Mg3HgO4 [Pmn21]
functional: TASK
calculated TASK band gap indirectness (E<sub>dir</sub> − E<sub>g</sub>): 0.06 eV

tetragonal Ba<sub>4</sub>SrO<sub>5</sub> [I4/m]
functional: TASK
calculated TASK band gap indirectness (E<sub>dir</sub> − E<sub>g</sub>): 0.00 eV

CaMg3GeN4 [Cm]
functional: TASK
calculated TASK band gap indirectness (E<sub>dir</sub> − E<sub>g</sub>): 0.01 eV